DFT results

HSE03 predicts that BaPb2Ti3O9 (P3m1) (remark: doubtful: it includes the strain energy of another functional's geometry) has an energy of mixing from BaTiO3 and PbTiO3 in the R3m structure of 3.390 meV/atom.
PBEsol predicts that a (11-20)-oriented trigonal AgCrTe2 surface (P-3m1, No. 164) (4.2 Å thick) has a surface energy of 0.35 J/m².
PBE gives a neutral Ge vacancy (site 1 of 2) in 4H-Ge (P63/mmc) (under -3% of biaxial strain in the (0001) plane, 32-atom cell, from the pure elements) (remark: doubtful) a formation energy of 1.64 eV.
PBE0@PBE gives a freestanding sheet of tetragonal LiSbO2 (P4mm, No. 99) (2-layer-thick film) (remark: doubtful) an electron affinity of 2.79 eV.